DFT results

| formula | symmetry | functional | remark | result |
|---|---|---|---|---|
| shortite Na₂Ca₂C₃O₉ | - | DFT-r2SCAN | signs depend on the cell's orientation | r33^el 0.85 pm/V; r13^el -0.61 pm/V; r51^el -0.63 pm/V; r42^el -0.22 pm/V; r23^el -0.21 pm/V |
| Zn2TeSe | Cm | r2SCAN and r2SCAN+rVV10 | signs depend on the cell's orientation | r11^el -2.99 pm/V; r23^el 2.38 pm/V; r42^el 2.39 pm/V; r53^el 1.70 pm/V; r31^el 1.71 pm/V; r33^el -1.36 pm/V |
| Ag2ScGaSe4 | I-4 | r2SCAN and r2SCAN+rVV10 | signs depend on the cell's orientation | r41^el -4.10 pm/V; r63^el -4.06 pm/V; r13^el 0.72 pm/V; r51^el 0.73 pm/V |
| BPSe₄ | I4̄ | DFT-r2SCAN | signs depend on the cell's orientation | r41^el -3.60 pm/V; r63^el -3.58 pm/V; r13^el -1.74 pm/V; r51^el -1.75 pm/V |